Computed values

Compound, Symmetry, System, Method, Remark, ΔE_overall per atom removed [eV]
(001)-oriented SnF4 surface, -, "reaction Sn* + 4 F* + 2 Hhfac(g) → Sn vacancy + SnF2(hfac)2(g) + 2 HF(g) at a top Sn atom (originally bonded to 6 F), A = 1.65 nm² per surface cell", ωB97M-V//r²SCAN+rVV10, r2SCAN+rVV10 missed its lab check on which materials etch, 3.50
periodic bulk crystal of ZrF4, C2/c, etch reaction ZrF4(s) + 4 HBr(g) → ZrBr4(g) + 4 HF(g), HSE06-D3(BJ)//r²SCAN+rVV10, only r2SCAN+rVV10 has a lab check's verdict, 2.69
periodic bulk crystal of AlF3, R-3c, etch reaction AlF3(s) + 2 CH4(g) → AlF(CH3)2(g) + 2 HF(g), rev-vdW-DF2//r²SCAN+rVV10, only r2SCAN+rVV10 has a lab check's verdict, 6.46
"fluorinated monoclinic ZrO2(-111), with 18.0 F per nm²", -, "reaction Zr* + 4 F* + H2(g) → Zr vacancy + ZrHF3(g) + HF(g) at a top Zr atom (originally bonded to already come out onto the surface, 6.4 Å from its site, and has 6 F), in a rebuilt form of the surface, 1.33 nm² cell", RPBE//r²SCAN+rVV10, "r2SCAN+rVV10 missed its lab check on which materials etch; the surface has many rebuilt forms, and lower ones may exist; the surface is metastable, as it has a lower form", 3.01
a-AlOF, -, "reaction Al* + 3 F* + 3 HBr(g) → Al vacancy + AlBr3(g) + 3 HF(g) at a top Al atom (originally bonded to 4 F and 2 O), for a reconstructed variant of the surface, lateral cell area 1.39 nm²", r²SCAN+rVV10, this method missed its lab check on which materials etch; one site of one small amorphous model, 6.25
(0001)-oriented LaF3 surface, -, "reaction La* + 3 F* + Si(CH3)3(OCH3)(g) → La vacancy + LaF2(OCH3)(g) + SiF(CH3)3(g) at a top La atom (originally bonded to 9 F), A = 1.33 nm² per surface cell", rev-vdW-DF2//r²SCAN+rVV10, r2SCAN+rVV10 missed its lab check on which materials etch, 5.42
amorphous ZrF4, -, "reaction Zr* + 4 F* + Sn(acac)2(g) → Zr vacancy + ZrF3(acac)(g) + SnF(acac)(g) at a top Zr atom (originally bonded to 6 F), 1.39 nm² cell", HSE06-D3(BJ)//r²SCAN+rVV10, r2SCAN+rVV10 missed its lab check on which materials etch; one site of one small amorphous model, 2.27
periodic bulk crystal of MgCl2, R-3m, etch reaction MgCl2(s) + 2 NH3(g) → MgCl2(NH3)2(g), HSE06-D3(BJ)//r²SCAN+rVV10, only r2SCAN+rVV10 has a lab check's verdict, 0.40
"Cl-covered monoclinic HfO2(-111), 9.2 Cl atoms/nm²", -, "reaction Hf* + 4 Cl* + 2 H2(g) → Hf vacancy + HfH2Cl2(g) + 2 HCl(g) at a top Hf atom (originally bonded to 4 O and 3 Cl), A = 1.31 nm² per surface cell", rev-vdW-DF2//r²SCAN+rVV10, r2SCAN+rVV10 missed its lab check on which materials etch; includes the strain of a crowded layer; may include a rearrangement of the surface, 4.88
periodic bulk crystal of NiCl2, R-3m, etch reaction NiCl2(s) + 2 CNCH3(g) → NiCl2(CNCH3)2(g), rev-vdW-DF2//r²SCAN+rVV10, only r2SCAN+rVV10 has a lab check's verdict; another spin state is close in energy, -1.05
"fluorinated α-Al2O3(0001), with 10.2 F per nm²", -, "reaction Al* + 3 F* + 2 PMe3(g) → Al vacancy + AlF3(PMe3)2(g) at a top Al atom (originally bonded to 3 F and 3 O), in a rebuilt form of the surface, 1.37 nm² cell", HSE06-D3(BJ)//r²SCAN+rVV10, "not checked against measurements; the starting site has a lower form; the surface has many rebuilt forms, and lower ones may exist", 2.24
fluorinated (-111) surface of monoclinic ZrO2 with 18.0 F atoms per nm², -, "reaction Zr* + 4 F* + 2 HCl(g) → Zr vacancy + ZrF2Cl2(g) + 2 HF(g) at a top Zr atom (originally bonded to already come out onto the surface, 6.4 Å from its site, and has 6 F), for a reconstructed variant of the surface, lateral cell area 1.33 nm²", ωB97M-V//r²SCAN+rVV10, "r2SCAN+rVV10 missed its lab check on which materials etch; the surface has many rebuilt forms, and lower ones may exist; the surface is metastable, as it has a lower form", 2.97
bare bixbyite In2O3(111) surface, -, "reaction In* + 3 HCl(g) + TMEDA(g) → In vacancy holding 3 H + InCl3(TMEDA)(g) (TMEDA = tetramethylethylenediamine) at a top In atom (originally bonded to 5 O), A = 1.78 nm² per surface cell", r²SCAN+rVV10, not checked against measurements; the last uptake includes an O atom's return to its site, -3.32
"GaF3(01-12), fivefold site", -, "reaction Ga* + 3 F* + 3 SiI4(g) → Ga vacancy + GaI3(g) + 3 SiFI3(g) at a top Ga atom (originally bonded to 5 F), A = 2.01 nm² per surface cell", rev-vdW-DF2//r²SCAN+rVV10, r2SCAN+rVV10 missed its lab check on which materials etch, 0.53
periodic bulk crystal of NiF2, P42/mnm, etch reaction NiF2(s) + 2 Hacac(g) → Ni(acac)2(g) + 2 HF(g), rev-vdW-DF2//r²SCAN+rVV10, only r2SCAN+rVV10 has a lab check's verdict; another spin state is close in energy, 0.44
periodic bulk crystal of YF3, Pnma, etch reaction YF3(s) + 3 C2H6(g) → Y(C2H5)3(g) + 3 HF(g), r²SCAN+rVV10, -, 12.97
"wurtzite-type ZnO(10-10), clean surface", -, "reaction Zn* + 2 Hhfac(g) → Zn vacancy holding 2 H + Zn(hfac)2(g) at a top Zn atom (originally bonded to 3 O), A = 1.34 nm² per surface cell", rev-vdW-DF2//r²SCAN+rVV10, r2SCAN+rVV10 missed its lab check on which materials etch; a structure isn't fully relaxed, -1.02
periodic bulk crystal of TiO2, P42/mnm, etch reaction TiO2(s) + 4 CH3COOH(g) → Ti(CH3COO)4(g) + 2 H2O(g), RPBE//r²SCAN+rVV10, only r2SCAN+rVV10 has a lab check's verdict, 0.29
ZnF2(110) with a single extra ZnF2 formula unit, -, "reaction Zn* + 2 F* + 2 Al(CH3)3(g) → Zn(CH3)2(g) + 2 AlF(CH3)2(g) at the added Zn atom (originally bonded to 5 F), A = 1.65 nm² per surface cell", r²SCAN+rVV10, this method missed its lab check on which materials etch, 0.02
periodic bulk crystal of ZnCl2, Pna21, etch reaction ZnCl2(s) + 2 THF(g) → ZnCl2(THF)2(g), rev-vdW-DF2//r²SCAN+rVV10, only r2SCAN+rVV10 has a lab check's verdict, -0.07
"fluorinated beta-Ga2O3(010), 11.6 F/nm²", -, "reaction Ga* + 3 F* + 2 Hhfac(g) → Ga vacancy + GaF(hfac)2(g) + 2 HF(g) at a top Ga atom (originally bonded to 3 F and 2 O), A = 1.37 nm² per surface cell", ωB97M-V//r²SCAN+rVV10, "r2SCAN+rVV10 missed its lab check on which materials etch; the surface is metastable, as it has a lower form", 3.84
(01-12)-oriented InF3 surface, -, "reaction In* + 3 F* + 3 HCOOH(g) → In vacancy + In(HCOO)3(g) + 3 HF(g) at a top In atom (originally bonded to 6 F), A = 1.17 nm² per surface cell", HSE06-D3(BJ)//r²SCAN+rVV10, r2SCAN+rVV10 missed its lab check on which materials etch, 3.48
periodic bulk crystal of Cu2O, Pn-3m, etch reaction 1/2 Cu2O(s) + CH3COOH(g) → Cu(CH3COO)(g) + 0.5 H2O(g), rev-vdW-DF2//r²SCAN+rVV10, only r2SCAN+rVV10 has a lab check's verdict, 2.31
"ScF3(100), fivefold site", -, "reaction Sc* + 3 F* + 2 Hacac(g) → Sc vacancy + ScF(acac)2(g) + 2 HF(g) at a top Sc atom (originally bonded to 5 F), A = 1.62 nm² per surface cell", rev-vdW-DF2//r²SCAN+rVV10, r2SCAN+rVV10 missed its lab check on which materials etch; the vacancy's form may be peculiar to r2SCAN+rVV10, 4.05
Co(0001) surface with an adatom, -, "reaction Co* + Hacac(g) → Co(acac)(g) + 0.5 H2(g) at the added Co atom (originally bonded to 3 Co), A = 1.31 nm² per surface cell", r²SCAN+rVV10, not checked against measurements, 2.04
periodic bulk crystal of CuCl2, C2/m, etch reaction CuCl2(s) + CO(g) → CuCl2(CO)(g), HSE06-D3(BJ)//r²SCAN+rVV10, only r2SCAN+rVV10 has a lab check's verdict, 1.51
(100)-oriented HfF4 surface, -, "reaction Hf* + 4 F* + Si(CH3)3(OCH3)(g) → Hf vacancy + HfF3(OCH3)(g) + SiF(CH3)3(g) at a top Hf atom (originally bonded to 6 F), A = 1.52 nm² per surface cell", rev-vdW-DF2//r²SCAN+rVV10, r2SCAN+rVV10 missed its lab check on which materials etch, 2.52
Cu(111) surface with an adatom, -, "reaction Cu* + 2 HCl(g) + TMEDA(g) → CuCl2(TMEDA)(g) + H2(g) (TMEDA = tetramethylethylenediamine) at the added Cu atom (originally bonded to 3 Cu), A = 1.37 nm² per surface cell", RPBE//r²SCAN+rVV10, not checked against measurements, -0.68